| compound | case | theory | remark | result |
|---|---|---|---|---|
| O-site F dopant in low-density a-InGaZnO$_4$ (4.75 g/cc) | O site with initial bond lengths O–Ga = 1.84 and 2.02 Å, O–In = 2.25 Å, O–Zn = 2.35 Å | HISS | a learned potential made the glass; not checked against measurements; one site in one model | V_O filling energy per ½F$_2$ (charge 0 vacant, +1 occupied, ε$_F$ at the CBM, negative if energy is released) -4.89 eV |
| N-for-O substitution in amorphous In-Zn oxide with 2 In to every 1 Zn | at an O site with original Zn–O bonds of 1.96 and 2.04 Å and In–O bonds of 2.13 and 2.20 Å | HISS | a learned potential made the glass; not checked against measurements, and a related check on crystals missed; one site in one model | V_O filling energy per ½N$_2$ (charge 0 vacant, -1 occupied, ε$_F$ at the CBM, negative if energy is released) 0.39 eV; V_O filling energy per ½N$_2$ (charge +2 vacant, -1 occupied, ε$_F$ at the CBM, negative if energy is released) 0.35 eV |